formula; space group; system; functional; remark; result
CHfN2Ti2; #156; neutral Hf monovacancy, 24 atoms per supercell; PBE; -; DOS near EF (about ±0.4 eV) 0.272 states/eV per atom
PtSn4(001) surface; #68; slab thickness = 9.6 Å; PBEsol; doubtful: it includes the strain energy of another functional's geometry; γ_surf 0.7 J m-2
Al3GaP4; #215; -; PBE0; doubtful: it includes the strain energy of another functional's geometry; energy of mixing ΔE_mix (reference states: AlP and GaP, both in space group F-43m) 1.981 meV/atom
CsCl-type HgMn; -; neutral Hg monovacancy, 32 atoms per supercell; PBE; -; "DOS near EF (about ±0.4 eV) 0.641 states/eV per atom; net μ_spin per cell 0.001 μB; max. atomic spin moment ms 3.903 μB"
AsGa3P2(010) surface; #44; slab thickness = 5.9 Å; PET-OMat-S (machine-learned potential); -; γ_surf 0.8 J m-2
hexagonal nickel(II) telluride; -; substitutional Cu impurity at the Ni site, (0001)-oriented, in-plane biaxial strain of +0.5%, 1 of 16 sites doped; rev-vdW-DF2; doubtful: it includes the strain energy of another functional's geometry; substitution energy E_sub 0.4 eV
CoNi2Al3; Cmmm; (100) surface, 6.1 Å film; PBEsol; -; "average nearest-neighbor distance 2.421 Å; film thickness t from the outermost nuclear positions 4.287 Å; min. internuclear distance 2.367 Å"
TiSi; Cmmm; (010) surface, 6.3 Å film; PET-MAD-S 1.6 (machine-learned potential); -; γ_surf 1.3 J m-2
Ti2NbAlC2; P3m1; Mo substituting for Nb (6-fold site), 1 in 8; r2SCAN; -; DOS near EF (about ±0.4 eV) 0.308 states/eV per atom
HfO8TiZr2; #82; -; PBE; doubtful: it includes the strain energy of another functional's geometry; energy of mixing ΔE_mix (reference states: Hf3TiO8 and Zr3TiO8, both in space group I-42m) 0.158 meV/atom
Sn3SiO8; Cmmm; N substituting for O (next to 1 Si and 2 Sn), 1 in 16; revPBE+D3(BJ); doubtful: it includes the strain energy of another functional's geometry; substitution energy E_sub 4.2 eV
C3HfTa2; #71; neutral C monovacancy (site 1 of 2), 30 atoms per supercell; r2SCAN; -; DOS near EF (about ±0.4 eV) 0.262 states/eV per atom
B4NbTi; #164; neutral Nb on the Ti site, vs. pure elements, 54 atoms/cell; LDA; doubtful: it includes the strain energy of another functional's geometry; defect formation energy 1.2 eV
Al2C2Nb3Ti; #156; -; PBEsol; -; DOS near EF (about ±0.4 eV) 0.371 states/eV per atom
HfSe2 (hafnium diselenide); -; atomically thin sheet; HSE06@PBE; -; VBM depth below vacuum 6.8 eV
galena (lead sulfide); #225; (110) face, slab thickness = 6.4 Å; PET-OMat-S (machine-learned potential); -; γ_surf 0.6 J m-2